First-principles data

## hydroxylated monoclinic HfO$_{2}$($\bar{1}$11), with 2.3 terminal OH and 2.3 bridging OH per nm², reaction O-H* + AlMeCl2 → O-AlCl2* + CH4 (first ligand exchange), 1.31 nm² cell
r2SCAN+rVV10 results
highest occupied level of the slab relative to the vacuum level before the reaction: -7.02 eV
pre-reaction slab LUMO (vs. vacuum): -2.18 eV
outward dipole moment of the cell at the transition state relative to the unreacted surface: -0.14 e Å

## H/Ge(100)-(2×1) with H-Ge-Ge-H dimers, etch step (*Ge)GeF3 + HF(g) + NH3(g) → *GeH + GeF4(g) + NH3(g) (HF breaking the last Ge-Ge back bond, with NH3 as the proton's relay; once the site has reacted with 2 HF), 1.28 nm² cell
r2SCAN+rVV10 results
remark: its k-points omit Γ, so the gap may be too wide; may include the relief of strain in an etched pit
top of the slab's occupied states relative to vacuum at the end of the step, with any evolved gas removed: -4.94 eV
E$_{LUMO}$ of the reacted slab (E$_{vac}$ = 0, any gas product removed): -3.44 eV

## β-Si$_{3}$N$_{4}$(0001) surface with 6.0 F atoms and 6.0 NH groups per nm², etch step H(g) → H (on the site's own Si), with the surface's N-Si parted (the first reaction of H• near the Si-N back bond (to *NH) of (*N)2(*NH)SiF), 1.50 nm² cell
r2SCAN+rVV10 results
remark: one edge is a state of the slab's back
highest occupied level of the slab relative to the vacuum level before reaction: -6.26 eV
E$_{LUMO}$ (slab, before reaction, vs. vacuum): -1.67 eV

## amorphous SiO$_{2}$ surface with 4.1 OH groups per square nanometer, reaction O-H* + O-Si(OH)3* → (O)2Si(OH)2* + H2O (condensation; following O-H* + SiCl4 → O-SiCl3* + HCl and then O-SiCl3* + H2O → O-SiCl2(OH)* + HCl and then O-SiCl2(OH)* + H2O → O-SiCl(OH)2* + HCl and then O-SiCl(OH)2* + H2O → O-Si(OH)3* + HCl; the grafted Si is bonded to one O of the surface), 1.45 nm² cell
r2SCAN+rVV10 results
remark: one patch of a glass that a learned potential made
highest occupied level of the slab relative to the vacuum level before the reaction: -7.86 eV
pre-reaction slab LUMO (vs. vacuum): -1.47 eV
highest occupied orbital energy E$_{HOMO}$ of the reacted slab (vacuum level at zero, any gaseous product desorbed): -8.15 eV
post-reaction slab LUMO (vs. vacuum, any volatile product removed): -1.94 eV

## H/Si(100)-(2×1) with H-Si-Si-H dimers, etch step (*Si)2(*SiH)Si• + ClF3(g) → (*Si)2(*SiH)SiF + ClF2(g) (the dangling bond taking F from ClF3), 1.18 nm² cell
r2SCAN+rVV10 results
remark: its k-points omit Γ, so the gap may be too wide
highest occupied level of the slab relative to the vacuum level before reaction: -5.11 eV
E$_{LUMO}$ (slab, before reaction, vs. vacuum): -3.98 eV

## (110) face of In$_{0.5}$Ga$_{0.5}$As with no preadsorbed species, etch step *AsH2 + *AsH → *As + AsH3(g) (AsH3 forming from AsH2 and a neighbouring AsH; once the site has reacted with 3 HBr), 1.46 nm² cell
r2SCAN+rVV10 results
remark: its k-points omit Γ, so the gap may be too wide; the alloy is an ordered stand-in; the initial surface may have a lower form
highest occupied level of the slab relative to the vacuum level before reaction: -6.05 eV
E$_{LUMO}$ (slab, before reaction, vs. vacuum): -4.38 eV

## hydroxylated α-Al$_{2}$O$_{3}$(1$\bar{1}$02) with 4.1 μ1-OH and 4.1 μ-OH per nm², etch step *Al + *OH + HCl(g) + H2O(g) → *Al-Cl + H2O(g) + H2O(g) (HCl turning OH into H2O, with H2O as the proton's relay), 1.22 nm² cell
r2SCAN+rVV10 results
remark: the path is probably at a poor site
top of the slab's occupied states relative to vacuum at the end of the step, with any evolved gas removed: -6.81 eV
E$_{LUMO}$ of the reacted slab (E$_{vac}$ = 0, any gas product removed): -1.87 eV
Δμ per cell along the outward normal (final minus initial surface, any gaseous product removed): -0.36 e Å

## bare Cu2O(111), reaction WF6 → WF5* + F* (dissociative adsorption), 1.24 nm² cell
r2SCAN+rVV10 results
highest occupied level of the slab relative to the vacuum level before the reaction: -5.20 eV
pre-reaction slab LUMO (vs. vacuum): -4.31 eV

## (11$\bar{2}$0) surface of AlN, otherwise clean, reaction H2O(g) + C2H5* → OH* + C2H6(g) (exchange with a surface group; the molecule's H atom bonds to the surface group's C atom, and the rest of the molecule stays on the surface) at a surface Al atom, a neighbouring N bears H, 1.07 nm² cell
r2SCAN+rVV10 results
remark: its k-points omit Γ, so the gap may be too wide
highest occupied level of the slab relative to the vacuum level before the reaction: -5.60 eV
pre-reaction slab LUMO (vs. vacuum): -2.32 eV
highest occupied orbital energy E$_{HOMO}$ of the reacted slab (vacuum level at zero, any gaseous product desorbed): -5.98 eV
post-reaction slab LUMO (vs. vacuum, any volatile product removed): -2.42 eV

## Cl-covered Si$_{0.5}$Ge$_{0.5}$(100) surface (2×1, 1 Cl on each dimer atom), etch step (*Si)2SiCl2 + H(g) → (*Si)SiHCl2 + *Si• (H• breaking the Si-Si back bond; once the site has reacted with 1 Cl2), at a site with one Si that starts bonded to Cl at 2.04, Cl at 2.06, Si at 2.33 and Si at 2.33 Å, whose 2.33 Å bond breaks, 1.22 nm² cell
r2SCAN+rVV10 results
remark: includes the strain of a crowded layer; its k-points omit Γ, so the gap may be too wide; one random arrangement of the alloy
highest occupied level of the slab relative to the vacuum level before reaction: -6.28 eV
E$_{LUMO}$ (slab, before reaction, vs. vacuum): -4.85 eV
top of the slab's occupied states relative to vacuum at the end of the step, with any evolved gas removed: -5.89 eV
E$_{LUMO}$ of the reacted slab (E$_{vac}$ = 0, any gas product removed): -4.95 eV

## 4H-SiC(11$\bar{2}$0) with an adlayer of H, neutral O atom on C's site, 1.07 nm² cell
r2SCAN+rVV10 results
remark: its k-points omit Γ, so the gap may be too wide; the dopant has lost some of that site's bonds
highest occupied level of the slab (with O in the third atomic layer, relative to vacuum): -4.39 eV
lowest unoccupied level of the slab (with O in the third atomic layer, relative to vacuum): -1.93 eV